DFT results

[PBE+D3(BJ)] VWS2Se2 (space group #156), on the lattice of TaWS2Se2: magnetization M = 0.1 μB/atom
[optB88-vdW] W2MoReS8 (space group Imm2): average volume per atom = 18 Å³/atom